{"formula": "bare Ru(0001)", "case": "N atom (bonded to Ru of the surface) of reacted NF3 (split into N (on Ru) and 3 × F (on Ru)), coverage 0.99 per nm²", "xc": "r2SCAN on r2SCAN+rVV10 geometries", "remark": "other products may be lower", "ground-state partial charge on N from Bader analysis [e]": -0.47, "Q_Bader of N (final state, incl. core-hole charge) [e]": -0.62, "adsorbate's uptake of Bader electrons in response to core ionisation (overstates the charge transfer)": 1.14}
{"formula": "O vacancy with added H near the amorphous HfO2/amorphous In3GaZn2O8 interface", "case": "d_int = 0.1 Å (in a-HfO2, from interface #1)", "xc": "HSE06", "remark": "one site in one model; a lower structure may be missing; the passivant doesn't stay bonded at the defect; includes a wider rearrangement of the stack; not checked against measurements", "Eb (positive if bound) vs. interstitial H 5.6 Å into amorphous HfO2, EF at the valence band maximum of amorphous In3GaZn2O8 [eV]": 0.93, "Eb (positive if bound) vs. interstitial H 5.6 Å into amorphous HfO2, EF at the conduction band minimum of amorphous In3GaZn2O8 [eV]": 0.93}
{"formula": "a-SiO2 with an OH site density of 4.1 sites/nm²", "case": "reaction [C2H3O2]* + RuCp2 → C5H5* + [C2H3O2]Ru(C5H5) (RuCp2 = bis(cyclopentadienyl)ruthenium) at a full inhibitor layer of acetic acid (bound by AcOH + OH* → C2H3O2* + H2O; 3.4 per nm²), cell footprint 1.45 nm², gas pressure set to 10 Pa", "xc": "transition-state theory on r2SCAN+rVV10", "remark": "not checked against measurements; from a constrained structure, not a true saddle; one patch of a glass that a learned potential made; the slab has a lower form; with estimated vibrations", "log10(A / s⁻¹) for the reaction from the adsorbed state at 250 °C": 11.6, "log10[k(250 °C)/s⁻¹] for the adsorbed precursor state reacting": -25.7}
{"formula": "beta-Si3N4", "case": "Se_N, N sublattice position coordinated by 3 Si atoms, mean separation 1.74 Å, total spin magnetization 0 μB (charge state +1), 1 μB (charge state 0), metastable state of the 0 defect", "xc": "HSE06 + one-dimensional multiphonon theory", "remark": "one charge is never the lowest (negative U); from an extrapolated curve; near or past the s-wave limit, so it only shows fast capture; such values missed their lab check badly, and real capture can be far faster", "direct MPE electron capture cross section at room temperature (initial charge +1) [cm²]": 1.8e-12, "direct MPE electron capture cross section at 150 K (initial charge +1) [cm²]": 3.9e-12, "direct MPE electron capture cross section at 450 K (initial charge +1) [cm²]": 1.1e-12, "direct multiphonon electron capture coefficient at room temperature for the defect in charge state +1 [cm³/s]": 2.5e-05, "activation energy of the electron capture cross-section near 300 K, charge state +1 [eV]": -0.03}
{"formula": "wurtzite GaN", "case": "N_i–Al_Ga pair, charge -1, atom: N with 1 N at 1.49 Å, 2 Ga at 1.80 to 2.12 Å and 1 Al at 1.85 Å, part of the defect", "xc": "r2SCAN", "ground-state q_Bader(N) [e]": -1.28, "Δq_Bader(N) relative to the pristine bulk [e]": 0.33}
{"formula": "surface decomposition of Mo(OH)* to Mo* + OH* over Mo(111)", "xc": "harmonic transition-state theory on rev-vdW-DF2", "remark": "this method missed its lab check on barriers", "log10 of the rate constant of the forward reaction in s⁻¹ at 200 °C": 6.4, "log10 of the rate constant of the forward reaction in s⁻¹ at 300 °C": 7.6, "log10 of the rate constant of the forward reaction in s⁻¹ at 400 °C": 8.5, "base-10 logarithm of the per-site reverse rate constant in s⁻¹ at 300 °C and unit coverages": 10.3}
{"formula": "AbA–BcB–AbA–BaB stacking configuration of 4-layer MoS2", "case": "stacking written from the bottom layer up, anion sites capitalized", "xc": "r2SCAN+rVV10", "vertical distance between the adjacent surface atomic planes of layers 1 and 2, counted from the bottom [Å]": 3.100, "vertical distance between the adjacent surface atomic planes of layers 2 and 3, counted from the bottom [Å]": 3.092, "vertical distance between the adjacent surface atomic planes of layers 3 and 4, counted from the bottom [Å]": 3.120}
{"formula": "gas-phase ion-pair formation e⁻ + MoMeF3 → MoF3⁻ + CH3⁺ + e⁻", "xc": "CCSD(T)//ωB97X-D3(BJ)", "remark": "not checked against measurements; a ground state's spin is unsure", "reaction threshold energy from thermochemistry at 0 K [eV]": 10.78}
{"formula": "the gas-phase ion-pair formation e⁻ + TiCl3(NH2) → TiCl3⁺ + NH2⁻ + e⁻", "xc": "PBE0-D3(BJ)//ωB97X-D3(BJ)", "remark": "not checked against measurements", "reaction threshold energy from thermochemistry at 0 K [eV]": 11.72}
{"formula": "the reaction SiHF* → SiF* + H* on Rh(211)", "xc": "RPBE//rev-vdW-DF2", "remark": "not checked against measurements", "ΔrE for separately adsorbed species [eV]": -1.23}
{"formula": "neutral complex [Ag(CN)(H2O)2] in water", "case": "distorted T-shaped, singlet, ligand bound by 1 C; ligand, in any protonation state: cyanide", "xc": "ωB97M-V/SMD//B3LYP-D4 with no outer waters", "IAO partial charge of Ag [e]": 0.64, "Σq_IAO over the CN ligand [e]": -0.75, "mean q_IAO per H₂O ligand [e]": 0.05, "IAO charge on the most positive H [e]": 0.434}
{"formula": "gas-phase reaction CoCp(CO) + HOSiH2OSiH2OH → CoH(OSiH2OSiH2OH)Cp(CO)", "case": "second reactant: a molecular model of a pair of neighbouring silanols; surface modeled: silica", "xc": "ωB97X-D3(BJ)", "activation entropy ΔS‡ at 298 K and 1 bar (triplet pathway, relative to isolated reactants) [J/(mol K)]": -200.5, "zero-point correction to the triplet barrier height measured from the separated reactants [kJ mol⁻¹]": -7.6}
{"formula": "isolated neutral Fe–W atom pair", "case": "lowest-lying state found, classical elastic scattering, repulsive part of the interaction, Fe initially at rest, vs. W lab kinetic energy", "xc": "scalar-relativistic r2SCAN", "remark": "not checked against measurements", "nuclear stopping cross-section Sn(E) at E = 429 eV [eV Å²]": 588, "nuclear stopping cross-section Sn(E) at E = 1288 eV [eV Å²]": 1180, "nuclear stopping cross-section Sn(E) at E = 4292 eV [eV Å²]": 2350, "nuclear stopping cross-section Sn(E) at E = 12876 eV [eV Å²]": 3930}
{"formula": "amorphous InGaZnO4 of low density (5.53 g/cm³)", "case": "In atom (neighbours O at 2.06, 2.11, 2.17 and 2.18 Å; nearest metal Ga at 3.01 Å; 1.95 Å from the defect) at an O vacancy (charge +1; the missing O was bonded to 3 In; nearest metals In at 1.9 Å, In at 2.0 Å, In at 2.6 Å, Ga at 2.9 Å and In at 3.1 Å)", "xc": "HSE06 on r2SCAN geometries", "remark": "not checked against measurements; a learned potential made the glass; this method's Ga and In couplings were 30 to 70% too small in two measured radicals; the isotropic part lacks core polarization; this form is never the stable one in HSE06", "Fermi contact term for ¹¹⁵In [MHz]": 1535, "principal value of A(¹¹⁵In) with the smallest magnitude [MHz]": 1471, "intermediate-magnitude principal value of the ¹¹⁵In hyperfine tensor [MHz]": 1476, "¹¹⁵In hyperfine coupling tensor principal component (largest in magnitude) [MHz]": 1657}
{"formula": "single Cu adatom on Cu(111) with 25% of the surface-layer atoms replaced by Ag", "xc": "transition-state theory on PBEsol with r2SCAN+rVV10's prefactor", "remark": "not checked against measurements; the added element's arrangement is assumed", "single-path hopping rate in the most favourable direction at 25 °C [s⁻¹]": 73000, "single-path hopping rate in the most favourable direction at 100 °C [s⁻¹]": 2.5e+06, "single-path hopping rate in the most favourable direction at 250 °C [s⁻¹]": 1.5e+08, "single-path hopping rate in the most favourable direction at 400 °C [s⁻¹]": 1.4e+09}
{"formula": "gaseous RuFCl3⁻", "case": "quartet, anion of: trichlorofluororuthenium", "xc": "ωB97X-D3(BJ)", "distance between the ruthenium and fluorine atoms [Å]": 1.886, "shortest Ru–Cl bond length (central atom to ligand) [Å]": 2.269, "largest Ru–Cl separation between centre and ligand [Å]": 2.288, "smallest Cl–Ru–Cl valence angle [degrees]": 91, "largest ∠Cl–Ru–Cl [degrees]": 178, "minimum bond angle θ(Cl–Ru–F) [degrees]": 89}
{"formula": "C2H2/TiSi(210) (Si termination, lattice parameters b < c < a)", "xc": "detailed balance with unit sticking on RPBE//rev-vdW-DF2", "remark": "the same calculation in rev-vdW-DF2 missed its lab check on binding energies", "log10 of the desorption rate constant in s⁻¹ at 200 °C": -1.3, "log10 of the desorption rate constant in s⁻¹ at 300 °C": 1.9, "log10 of the desorption rate constant in s⁻¹ at 400 °C": 4.2}
{"formula": "amorphous-phase Al3O3N", "case": "one He atom, at the bottleneck of one cell, ring of 5 Al, 1 N and 4 O atoms, centered 0.96 Å from the nearest atom of the unperturbed glass, shortest He–Al distance 2.10 Å", "xc": "r2SCAN on r2SCAN+rVV10 geometries", "remark": "not checked against measurements; a learned potential made the glass; bonds of the glass change", "permeation barrier (highest point on the lowest-barrier path through the glass, relative to the free gas) [eV]": 1.51, "energy barrier for diffusion along the easiest path through the glass (highest point minus lowest-energy site) [eV]": 0.98}
{"formula": "conversion of SiO* to O* + Si* on a δ-Ni2Si(100) slab terminated by its Ni layer (bulk axes b < a < c)", "xc": "harmonic transition-state theory on r2SCAN+rVV10//rev-vdW-DF2", "remark": "the same calculation in rev-vdW-DF2 missed its lab check on barriers; the surface itself rearranges", "base-10 logarithm of the per-site reverse rate constant in s⁻¹ at 300 °C and unit coverages": 8.8}
{"formula": "a-InGaZnO (In:Ga:Zn = 1:1:2)", "case": "Ga atom (neighbours O at 1.85, 1.86, 1.87 and 1.90 Å; nearest metal Zn at 2.85 Å; 2.44 Å from the defect) at interstitial H (charge +1; as a hydroxyl; nearest metals Ga at 2.4 Å, Zn at 2.6 Å, Zn at 2.8 Å, Ga at 2.8 Å and In at 3.0 Å)", "xc": "r2SCAN", "remark": "not checked against measurements; a learned potential made the glass; without the cell's charged background, about 0.2 eV higher per unit of positive charge; with the core hole its sign may differ", "initial-state Ga 1s core-level binding energy shift relative to the Ga average in the defect-free film [eV]": 0.24, "defect-induced initial-state shift in the Ga 1s binding energy of the same atom [eV]": 0.42}
{"formula": "W(110) (clean surface)", "case": "bis(cyclopentadienyl)dihydridomolybdenum adsorbed on a full inhibitor layer of (dimethylamino)trimethylsilane (bound by SiMe3(NMe2) → SiC5H14N* + ½ H2; 2.0 per nm²), cell footprint 1.48 nm², gas pressure set to 10 Pa", "xc": "transition-state theory on r2SCAN+rVV10", "remark": "not checked against measurements; with estimated vibrations", "log10(equilibrium coverage) of the molecularly adsorbed species at 250 °C, as a fraction of sites and with reactions neglected": -8.0}
{"formula": "GeAsSe", "sg": "Pnna, no. 52", "case": "O_i", "xc": "DD-RSH-CAM", "remark": "a lower state may be missing; this method missed its lab check", "(2−/0) defect level above the top of the valence band [eV]": 2.08, "(2−/0) defect level below the bottom of the conduction band [eV]": 0.40}
{"formula": "cubic perovskite SrTiO3", "case": "Cu_Sr", "xc": "r2SCAN", "Q_Bader(Cu), q = +1 [e]": 1.26, "Q_Bader(Cu), q = 0 [e]": 1.12, "Q_Bader(Cu), q = -1 [e]": 0.76}
{"formula": "Ta", "sg": "Im-3m, no. 229", "case": "Cl_i, p(HCl) = p(H2) = 1 bar, assuming no compound formation", "xc": "r2SCAN", "remark": "not checked against measurements", "log₁₀ ceq (dissolved Cl atoms per host atom, T = 100 °C)": -38.0, "log₁₀ ceq (dissolved Cl atoms per host atom, T = 400 °C)": -23.3, "log₁₀ ceq (dissolved Cl atoms per host atom, T = 800 °C)": -16.4}
{"formula": "one absorbed water molecule (undissociated or split into a hydroxyl pair) in an amorphous oxide with cation ratio In:Ga:Zn = 1:1:4", "case": "at a site beside a void where it rests at charge 0 as two hydroxyls, with O bonded to Zn at 1.97 Å, Zn at 1.98 Å, Zn at 2.00 Å, and O bonded to Zn at 1.88 Å, Zn at 2.10 Å, Ga at 2.14 Å", "xc": "HISS", "remark": "a learned potential made the glass; not checked against measurements, and a related check on crystals missed; one site in one model; includes a lasting rearrangement of the glass", "relative energy of the two-OH form (intact molecule taken as zero) [eV]": -0.32}
{"formula": "slab of Si(110) whose top-layer atoms are each capped with one H", "case": "etch step (*Si)(*SiH)2SiH + NH3(g) → (*SiH)2SiH(NH2) + *SiH (NH3 breaking the Si-Si back bond), 1.25 nm² slab model", "xc": "RPBE//r2SCAN+rVV10", "remark": "r2SCAN+rVV10 missed its lab check on barriers", "activation energy from the adsorbed state [eV]": 1.37, "energy of the transition state with respect to the infinitely separated reactants [eV]": 1.42, "Ea,rev [eV]": 0.80, "overall energy barrier (largest rise from any state to a later one) [eV]": 1.42}
{"formula": "N-adsorbed Ir(111) (θ = 7.9 N/nm², initially adsorbate-free surface)", "case": "A = 0.76 nm² per surface cell", "xc": "rev-vdW-DF2//r2SCAN+rVV10", "remark": "r2SCAN+rVV10 missed its lab check on level shifts", "vacuum level relative to the Fermi level [eV]": 6.30, "Φ(modified) − Φ(unmodified) [eV]": 0.54}
{"formula": "BaMg2", "sg": "P63/mmc, no. 194", "case": "structure optimized with r2SCAN", "xc": "PBEsol + Boltzmann transport with a constant mean free path", "remark": "not checked against measurements", "transverse orbital magnetoresistance ratio averaged over three axes for field times mean free path of 100 T nm [%]": 3.6, "transverse orbital magnetoresistance ratio averaged over three axes for field times mean free path of 1000 T nm [%]": 83, "longitudinal orbital MR (three-axis average, field × mean free path = 100 T nm) [%]": 1.5, "longitudinal orbital MR (three-axis average, field × mean free path = 1000 T nm) [%]": 20}
{"formula": "wurtzite GaN with Sc on 20.8% of the cation sites", "case": "stress-free, one quasi-random Ga38Sc10N48 cell, uniform polarization reversal through the layered hexagonal structure", "xc": "r2SCAN+rVV10", "VTS per cation [Å3]": 22.90, "lattice parameter ratio c/a of the transition-state structure": 1.350, "calculated energy band gap (at the transition state) [eV]": 2.0}
{"formula": "wurtzite AlN", "sg": "P63mc", "case": "B on N's site", "xc": "DD-RSH-CAM", "(3+/4+) defect level above the top of the valence band [eV]": 2.03, "(3+/4+) defect level below the bottom of the conduction band [eV]": 4.37, "(0/+) defect level above the top of the valence band [eV]": 2.62, "(0/+) defect level below the bottom of the conduction band [eV]": 3.78, "(−/0) defect level above the top of the valence band [eV]": 3.49, "(−/0) defect level below the bottom of the conduction band [eV]": 2.91}
{"formula": "Ir_5/NH-TiN(111) (full NH layer on the next N sites)", "case": "minimum-energy configuration found, non-reacted with the surface", "xc": "r2SCAN+rVV10", "remark": "this method missed its lab check; rests on an intact structure that is metastable against reacting with the surface; an idealized termination", "energy gain per atom on clustering of isolated adatoms (positive if clustering is favourable) [eV]": 1.41, "ΔE for detaching one adatom to infinite separation on the surface [eV]": 2.37, "formation energy per atom relative to the bulk metal [eV]": 3.17, "E_bind per atom, free-atom reference (positive = stable) [eV]": 4.41, "binding energy relative to separate adsorbed clusters of 3 and 2 atoms (positive if bound) [eV]": 3.50}
{"formula": "amorphous SiO2 with an amorphous Al2O3 overlayer", "case": "O atom (bonded to 3 Al at 1.78 to 1.85 Å; 2.5 Å from the defect's centre; 0.7 Å into the amorphous Al2O3 from the interface) at interstitial H (charge -1; 0.3 Å into the amorphous SiO2 from the interface) in a stack", "xc": "r2SCAN ΔSCF on HSE06 geometries", "remark": "atoms' shifts narrowly missed their lab check; one small model of the interface; includes a wider rearrangement of the stack; atoms move off their sites", "ΔEB(O 1s) referenced to the average line position inside the a-Al2O3 layer without the defect [eV]": -0.74}